Computed values

Al(N(CH3)2)2Br adsorbed on Al/Sc-terminated Al3Sc(111) by r2SCAN+rVV10//rev-vdW-DF2 (remark: the same calculation in rev-vdW-DF2 missed its lab check) -> surface binding energy of the adsorbate, Eb (negative if bound) -2.25 eV, ΔE_form, energy zero set by solid Al and HBr, CH4, NH3 and H2 gases 0.38 eV
clean m-HfO2(-111), one impact of a neutral 5 eV O atom, incident along the normal, aimed at a point 0.1 Å from the highest Hf atom, on a line that passes 1.69 Å from O at the top and 0.10 Å from Hf 0.9 Å below the top, slab at 0 K, depths below the host's highest atom, negative above it by r2SCAN molecular dynamics (remark: one trajectory, not a mean) -> projectile depth at 55 fs -1.54 Å, projectile depth at 66.8 fs -1.97 Å, projectile depth at 80 fs -2.33 Å, projectile depth at 93 fs -2.69 Å